Computed values

Formula; Space group; Theory; Result
Sr-Ga-Al compound Sr3Ga3Al; C2/m; r2SCAN; "nearest neighbours (Ga–Ga) 2.57 Å; nearest neighbours (Ga–Al) 2.69 Å; nearest neighbours (Sr–Ga) 3.25 Å"
C18H16Cl2N2O2; P-1; r²SCAN+rVV10; "nearest neighbours (H–N) 1.01 Å; nearest neighbours (C–H) 1.08 Å; nearest neighbours (C–O) 1.24 Å; nearest neighbours (C–C) 1.39 Å; nearest neighbours (C–Cl) 1.74 Å"
silver scandium aluminum oxide Ag2ScAlO4; P-3m1; r2SCAN; "nearest neighbours (Al–O) 1.98 Å; nearest neighbours (Sc–O) 2.07 Å; nearest neighbours (Ag–O) 2.08 Å"
V-Cr-Fe compound VCrFe2; Cmm2; r2SCAN; "nearest neighbours (Cr–Fe) 2.46 Å; nearest neighbours (Fe–Fe) 2.46 Å; nearest neighbours (V–V) 2.47 Å"
Ca-Mg-Zn compound CaMg4Zn2; P42/mnm; r2SCAN; "nearest neighbours (Mg–Zn) 2.78 Å; nearest neighbours (Ca–Zn) 3.31 Å"
Ba2GdUO6; C2/m; r²SCAN+U; "nearest neighbours (U–O) 2.16 Å; nearest neighbours (Gd–O) 2.29 Å; nearest neighbours (Ba–O) 2.68 Å"
Fe-Co compound Fe3Co2; I4/mmm; r2SCAN; nearest neighbours (Fe–Co) 2.45 Å
thallium aluminum sulfide Tl3Al7S12; P21; r2SCAN; "nearest neighbours (Al–S) 2.21 Å; nearest neighbours (Tl–S) 2.98 Å"
HSeTb; P-6m2; r2SCAN; "nearest neighbours (Tb–H) 2.22 Å; nearest neighbours (Tb–Se) 2.96 Å"
sodium silver palladium oxide Na4AgPd3O8; C2/m; r2SCAN; "nearest neighbours (Pd–O) 2.03 Å; nearest neighbours (Ag–O) 2.14 Å; nearest neighbours (Na–O) 2.24 Å"
V-Mn-Ir compound VMnIr2; P4/mmm; r2SCAN; "nearest neighbours (Mn–Ir) 2.65 Å; nearest neighbours (V–Ir) 2.65 Å"
SrMg2Al9; R-3m; r2SCAN; "nearest neighbours (Al–Al) 2.69 Å; nearest neighbours (Mg–Al) 3.13 Å; nearest neighbours (Sr–Al) 3.21 Å"
vanadium manganese silicide VMn2Si6; C222; r2SCAN; "nearest neighbours (Mn–Si) 2.45 Å; nearest neighbours (V–Si) 2.48 Å"
high-temperature trithallium lead pentabromide; -; r²SCAN+rVV10; "nearest neighbours (Pb–Br) 2.92 Å; nearest neighbours (Tl–Br) 3.15 Å"
Cl8H2OsRb; P-1; r²SCAN+rVV10; "nearest neighbours (H–Cl) 1.30 Å; nearest neighbours (Os–Cl) 2.29 Å; nearest neighbours (Rb–Cl) 3.47 Å"
thallium barium uranium oxide Tl2Ba3UO9; P-3m1; r2SCAN; "nearest neighbours (U–O) 2.07 Å; nearest neighbours (Tl–O) 2.19 Å; nearest neighbours (Ba–O) 2.83 Å"
CFe2Si2Tm2; C2/m; r2SCAN; "nearest neighbours (Fe–C) 1.78 Å; nearest neighbours (Fe–Si) 2.28 Å; nearest neighbours (Tm–C) 2.53 Å"
Ti-Ta-Nb compound TiTa4Nb5; P4/mmm; r2SCAN; "nearest neighbours (Ta–Nb) 2.84 Å; nearest neighbours (Ti–Nb) 2.86 Å"
C4H4B2N20; P-1; r²SCAN+rVV10; "nearest neighbours (C–H) 1.08 Å; nearest neighbours (N–N) 1.13 Å; nearest neighbours (C–N) 1.34 Å; nearest neighbours (B–N) 1.51 Å"
lanthanum yttrium antimonide La3YSb3; C2; r²SCAN+rVV10; "nearest neighbours (Y–Sb) 3.08 Å; nearest neighbours (La–Sb) 3.19 Å"
Li2SmSbSe4; P2/m; r2SCAN; "nearest neighbours (Li–Se) 2.84 Å; nearest neighbours (Sb–Se) 2.87 Å; nearest neighbours (Sm–Se) 2.91 Å"
sodium cadmium chloride Na2Cd3Cl8; C2/m; r²SCAN+rVV10; "nearest neighbours (Cd–Cl) 2.58 Å; nearest neighbours (Na–Cl) 2.77 Å"
V2CrRu3; Cmmm; r2SCAN; "nearest neighbours (V–Ru) 2.54 Å; nearest neighbours (Cr–Ru) 2.60 Å"
Fe2Mn3O24P6Ti; P1; r²SCAN+U; "nearest neighbours (P–O) 1.49 Å; nearest neighbours (Mn–O) 1.86 Å; nearest neighbours (Ti–O) 1.86 Å; nearest neighbours (Fe–O) 2.02 Å"
strontium palladium germanide Sr2Pd6Ge; Fm-3m; r2SCAN; "nearest neighbours (Pd–Ge) 2.43 Å; nearest neighbours (Sr–Pd) 3.13 Å"
cesium uranium sulfide Cs2U3S8; C2/m; r²SCAN+rVV10; "nearest neighbours (U–S) 2.59 Å; nearest neighbours (Cs–S) 3.42 Å"
C24H20N6O2; P-1; r²SCAN+rVV10; "nearest neighbours (H–O) 1.00 Å; nearest neighbours (C–H) 1.08 Å; nearest neighbours (C–N) 1.33 Å; nearest neighbours (C–O) 1.36 Å; nearest neighbours (C–C) 1.38 Å"
Cm2Br3; C2/m; r²SCAN+rVV10; nearest neighbours (Cm–Br) 2.91 Å
LaIrSn; Pnma; r2SCAN; "nearest neighbours (Ir–Sn) 2.76 Å; nearest neighbours (La–Ir) 2.93 Å"
bismuth mercury neptunium oxide Bi2HgNpO8; Cmmm; r2SCAN; "nearest neighbours (Np–O) 1.98 Å; nearest neighbours (Hg–O) 2.08 Å; nearest neighbours (Bi–O) 2.29 Å"
Sc-Co compound ScCo3; P63/mmc; r2SCAN; "nearest neighbours (Co–Co) 2.41 Å; nearest neighbours (Sc–Co) 2.78 Å"
V-Fe-Co compound VFe3Co; P21/m; r2SCAN; "nearest neighbours (Fe–Co) 2.44 Å; nearest neighbours (V–Fe) 2.48 Å; nearest neighbours (Fe–Fe) 2.49 Å"